DFT results

Compound, Symmetry, Case, Method, Result
tetragonal WCrO₄ (tungsten chromium oxide), P4̄2₁m, "neutral missing W atom (VW), 24-atom simulation cell", r2SCAN meta-GGA, net spin magnetization integrated over the cell 2 Bohr magnetons; maximum local spin moment 2.595 Bohr magnetons
trigonal GeSe₂, P3̄m1, "atomically thin sheet, 4-layer-thick film", RPBE+SOC, WF 5.4 eV